{"compound": "clean W(110)", "system": "reaction Hf(OtBu)4 → Hf(OtBu)3* + OtBu* (Hf(OtBu)4 = tetrakis(tert-butoxo)hafnium) at a full inhibitor layer of acetic acid (bound by AcOH → C2H3O2* + ½ H2; 7.4 per nm²), 1.48 nm² surface unit cell, gas-phase pressure of 10 Pa", "method": "transition-state theory on r2SCAN+rVV10", "remark": "not checked against measurements; a surface atom is drawn up, over an unknown barrier; from a constrained structure, not a true saddle; the inhibitors move aside, over an unknown barrier; with estimated vibrations", "log₁₀ of the Arrhenius prefactor for the surface reaction starting from the adsorbed state, in s⁻¹, at 250 °C": 9.8, "base-10 logarithm of the unimolecular rate constant from the adsorbed state in s⁻¹ at 250 °C": -70.3}
{"compound": "clean (100)-oriented TiN surface", "system": "reaction [C4H7O]* + HfCl4 → Cl* + [C4H7O]HfCl3* at a full inhibitor layer of butanal (bound by butanal → C4H7O* + ½ H2; 5.6 per nm²), 1.78 nm² surface unit cell, gas-phase pressure of 10 Pa", "method": "transition-state theory on r2SCAN+rVV10", "remark": "not checked against measurements; from a constrained structure, not a true saddle; with estimated vibrations", "log₁₀ of the Arrhenius prefactor for the surface reaction starting from the adsorbed state, in s⁻¹, at 250 °C": 11.6, "base-10 logarithm of the unimolecular rate constant from the adsorbed state in s⁻¹ at 250 °C": 1.5}
{"compound": "amorphous SiO2 film surface with an areal OH density of 4.1/nm²", "system": "reaction O-[C8H11O2Si]* + MoO2Cl2 → O-MoOCl2(O[C8H11O2Si])* at a full inhibitor layer of trimethoxy(phenyl)silane (bound by SiPh(OMe)3 + H* → SiC8H11O2* + CH4O; 2.1 per nm²), 1.45 nm² surface unit cell, gas-phase pressure of 10 Pa", "method": "transition-state theory on r2SCAN+rVV10", "remark": "not checked against measurements; one patch of a glass that a learned potential made; the slab has a lower form; with estimated vibrations", "log₁₀ of the Arrhenius prefactor for the surface reaction starting from the adsorbed state, in s⁻¹, at 400 °C": 13.2, "base-10 logarithm of the unimolecular rate constant from the adsorbed state in s⁻¹ at 400 °C": 2.5}
{"compound": "clean Ru(0001)", "system": "reaction [S]* + HfCl4 → Cl* + [S]HfCl3* at a full inhibitor layer of benzenethiol (bound by PhSH → C6H5* + S* + ½ H2; 1.9 per nm²), 1.57 nm² surface unit cell, gas-phase pressure of 10 Pa", "method": "transition-state theory on r2SCAN+rVV10", "remark": "not checked against measurements; an unconfirmed saddle; with estimated vibrations", "log₁₀ of the Arrhenius prefactor for the surface reaction starting from the adsorbed state, in s⁻¹, at 250 °C": 13.1, "base-10 logarithm of the unimolecular rate constant from the adsorbed state in s⁻¹ at 250 °C": 7.4}
{"compound": "Si(100)-(2×1), with one H on each dimer atom", "system": "reaction Si-H* + HfCl4 → Si-HfCl3* + HCl, 1.18 nm² cell, gas at 10 Pa", "method": "transition-state theory on r2SCAN+rVV10", "remark": "this method missed its lab check on sticking probabilities; with estimated vibrations", "log₁₀ of the Arrhenius prefactor for the surface reaction starting from the adsorbed state, in s⁻¹, at 250 °C": 12.0, "base-10 logarithm of the unimolecular rate constant from the adsorbed state in s⁻¹ at 250 °C": -4.2}
{"compound": "clean Cu(111)", "system": "reaction EtSH → SH* + C2H5* (EtSH = ethanethiol), 0.88 nm² surface unit cell, gas-phase pressure of 10 Pa", "method": "transition-state theory on r2SCAN+rVV10", "remark": "this method missed its lab check on sticking probabilities; with estimated vibrations", "log₁₀ of the Arrhenius prefactor for the surface reaction starting from the adsorbed state, in s⁻¹, at 250 °C": 13.0, "base-10 logarithm of the unimolecular rate constant from the adsorbed state in s⁻¹ at 250 °C": 4.2}
{"compound": "amorphous Al2O3 film surface with an areal OH density of 7.2/nm²", "system": "reaction O-H* + Mo(NtBu)2(NMe2)2 → O-Mo(NtBu)2(NMe2)* + HNMe2 (Mo(NtBu)2(NMe2)2 = bis(tert-butylimido)bis(dimethylamido)molybdenum) at a full inhibitor layer of (dimethylamino)trimethylsilane (bound by SiMe3(NMe2) + H* → SiC3H9* + C2H7N; 2.7 per nm²), 1.11 nm² surface unit cell, gas-phase pressure of 10 Pa", "method": "transition-state theory on r2SCAN+rVV10", "remark": "not checked against measurements; crowded by its periodic images; one patch of a glass that a learned potential made; the slab has a lower form; with estimated vibrations", "log₁₀ of the Arrhenius prefactor for the surface reaction starting from the adsorbed state, in s⁻¹, at 250 °C": 10.2, "base-10 logarithm of the unimolecular rate constant from the adsorbed state in s⁻¹ at 250 °C": -17.4}
{"compound": "a-Si3N4 slab terminated by NH2 (4.3 nm⁻²) and NH (4.3 nm⁻²)", "system": "reaction N-H* + Ru(EtCp)(NC4H4) → N-Ru(NC4H4)* + EtCpH (Ru(EtCp)(NC4H4) = (ethylcyclopentadienyl)(pyrrolyl)ruthenium), 1.16 nm² surface unit cell, gas-phase pressure of 10 Pa", "method": "transition-state theory on r2SCAN+rVV10", "remark": "this method missed its lab check on sticking probabilities; its edge-sharing tetrahedra may be unusually reactive; one patch of a glass that a learned potential made; the slab has a lower form; with estimated vibrations", "log₁₀ of the Arrhenius prefactor for the surface reaction starting from the adsorbed state, in s⁻¹, at 250 °C": 12.2, "base-10 logarithm of the unimolecular rate constant from the adsorbed state in s⁻¹ at 250 °C": -6.9}
{"compound": "bare Si0.5Ge0.5(100), with buckled dimers (p(2×2))", "system": "reaction Ge2H6 → GeH2* + H* + GeH3* (in which further bonds part too), 1.22 nm² cell, gas at 10 Pa", "method": "transition-state theory on r2SCAN+rVV10", "remark": "this method missed its lab check on sticking probabilities; a lower path may exist; one random arrangement of the alloy; with estimated vibrations", "log₁₀ of the Arrhenius prefactor for the surface reaction starting from the adsorbed state, in s⁻¹, at 250 °C": 11.6, "base-10 logarithm of the unimolecular rate constant from the adsorbed state in s⁻¹ at 250 °C": 5.5}
{"compound": "amorphous TiO2 with 4.1 OH per nm²", "system": "reaction [C5H7O2]* + MoCl5 → Cl* + [C5H7O2]MoCl4* at a full inhibitor layer of acetylacetone (enol) (bound by Hacac + OH* → C5H7O2* + H2O; 2.0 per nm²), 1.46 nm² cell, gas at 10 Pa", "method": "transition-state theory on r2SCAN+rVV10", "remark": "not checked against measurements; from a constrained structure, not a true saddle; one patch of a glass that a learned potential made; the constraint may raise the top; with estimated vibrations", "log₁₀ of the Arrhenius prefactor for the surface reaction starting from the adsorbed state, in s⁻¹, at 400 °C": 11.9, "base-10 logarithm of the unimolecular rate constant from the adsorbed state in s⁻¹ at 400 °C": 10.2}
{"compound": "Cu2O(100) with 5.6 bridging OH per nm² (a model of copper's native oxide)", "system": "reaction O-[C6H11]* + Hf(NMe2)4 → O-Hf(NMe2)3* + [C6H11]NMe2 (Hf(NMe2)4 = tetrakis(dimethylamido)hafnium) at a full inhibitor layer of 3-hexyne (bound by hexyne + H* → C6H11*; 2.8 per nm²), 1.43 nm² cell, gas at 10 Pa", "method": "transition-state theory on r2SCAN+rVV10", "remark": "not checked against measurements; a higher saddle may lie on the way; from a constrained structure, not a true saddle; with estimated vibrations", "log₁₀ of the Arrhenius prefactor for the surface reaction starting from the adsorbed state, in s⁻¹, at 250 °C": 9.9, "base-10 logarithm of the unimolecular rate constant from the adsorbed state in s⁻¹ at 250 °C": -17.5}
{"compound": "amorphous HfO2 film surface with an areal OH density of 6.7/nm²", "system": "reaction Ru(tmm)(CO)3 → Ru(tmm)(CO)2* + CO (Ru(tmm)(CO)3 = tricarbonyl(trimethylenemethane)ruthenium) at a full inhibitor layer of 3-hexyne (bound by hexyne + H* → C6H11*; 2.5 per nm²), 1.19 nm² surface unit cell, gas-phase pressure of 10 Pa", "method": "transition-state theory on r2SCAN+rVV10", "remark": "not checked against measurements; a higher saddle may lie on the way; from a constrained structure, not a true saddle; one patch of a glass that a learned potential made; with estimated vibrations", "log₁₀ of the Arrhenius prefactor for the surface reaction starting from the adsorbed state, in s⁻¹, at 250 °C": 13.2, "base-10 logarithm of the unimolecular rate constant from the adsorbed state in s⁻¹ at 250 °C": -21.1}
{"compound": "clean Mo(110)", "system": "reaction SiMe3Cl → C3H8ClSi* + H* (by C-H scission; SiMe3Cl = chlorotrimethylsilane), 1.12 nm² surface unit cell, gas-phase pressure of 10 Pa", "method": "transition-state theory on r2SCAN+rVV10", "remark": "this method missed its lab check on sticking probabilities; with estimated vibrations", "log₁₀ of the Arrhenius prefactor for the surface reaction starting from the adsorbed state, in s⁻¹, at 250 °C": 12.2, "base-10 logarithm of the unimolecular rate constant from the adsorbed state in s⁻¹ at 250 °C": 8.1}
{"compound": "hydroxylated ZrO2(-111) in the monoclinic phase, with 4.5 bridging OH/nm²", "system": "reaction BuSH → SBu* + H* (by S-H scission; BuSH = butanethiol), 1.33 nm² surface unit cell, gas-phase pressure of 10 Pa", "method": "transition-state theory on r2SCAN+rVV10", "remark": "this method missed its lab check on sticking probabilities; includes a rearrangement of the surface", "log₁₀ of the Arrhenius prefactor for the surface reaction starting from the adsorbed state, in s⁻¹, at 250 °C": 12.9, "base-10 logarithm of the unimolecular rate constant from the adsorbed state in s⁻¹ at 250 °C": 11.7}
{"compound": "clean TiSi2(001) with the C54 structure", "system": "reaction Hf(NMe2)4 → C8H23HfN4* + H* (by C-H scission; Hf(NMe2)4 = tetrakis(dimethylamido)hafnium) at a full inhibitor layer of butanethiol (bound by BuSH → C4H9S* + H*; 5.1 per nm²), less one molecule per cell,, 1.57 nm² surface unit cell, gas-phase pressure of 10 Pa", "method": "transition-state theory on r2SCAN+rVV10", "remark": "not checked against measurements; an unconfirmed saddle; the slab has a lower form; with estimated vibrations", "log₁₀ of the Arrhenius prefactor for the surface reaction starting from the adsorbed state, in s⁻¹, at 250 °C": 8.1, "base-10 logarithm of the unimolecular rate constant from the adsorbed state in s⁻¹ at 250 °C": -13.4}